DFT results

Compound  System  Functional  Remark  Electronic energy of the triplet relative to the singlet [eV]
gaseous VCl3(NMe2)⁺  singlet, cation of: trichloro(dimethylamido)vanadium  B2GP-PLYP-D3(BJ)//ωB97X-D3(BJ)  -  1.53
gaseous RhO2⁻  singlet, anion of: rhodium dioxide  PBE0-D3(BJ)//ωB97X-D3(BJ)  -  0.25
gaseous PtH⁺  singlet, cation of: platinum monohydride  B2GP-PLYP-D3(BJ)//ωB97X-D3(BJ)  the ion may have a lower form  0.15
gaseous BH(NMe3)  name: hydrido(trimethylamine)boron  ωB97M-V//ωB97X-D3(BJ)  a ground state's spin is unsure  0.45
gaseous Ru(C2H4)(CO)2  name: dicarbonyl(ethylene)ruthenium  ωB97M-V//ωB97X-D3(BJ)  -  0.38
gaseous HfMe⁺  singlet, cation of: methylhafnium  PBE0-D3(BJ)//ωB97X-D3(BJ)  -  0.17
gaseous MoCp(CO)2⁻  singlet, anion of: dicarbonyl(cyclopentadienyl)molybdenum  ωB97M-V//ωB97X-D3(BJ)  -  0.18
gaseous Pd(OAc)⁺  singlet, cation of: (acetato)palladium  ωB97M-V//ωB97X-D3(BJ)  -  0.45
gaseous Zr(NH2)2(NMe2)⁻  singlet, anion of: diamido(dimethylamido)zirconium  r²SCAN-D4//ωB97X-D3(BJ)  -  0.38
gaseous Ti(OMe)3⁻  singlet, anion of: trimethoxotitanium  ωB97M-V//ωB97X-D3(BJ)  more diffuse functions might bind the anion more  0.28
gaseous WH2F3⁻  singlet, anion of: trifluorodihydridotungsten  r²SCAN-D4//ωB97X-D3(BJ)  a ground state's spin is unsure  0.11
gaseous WF3⁺  singlet, cation of: tungsten trifluoride  ωB97M-V//ωB97X-D3(BJ)  a ground state's spin is unsure; spin-contaminated  0.05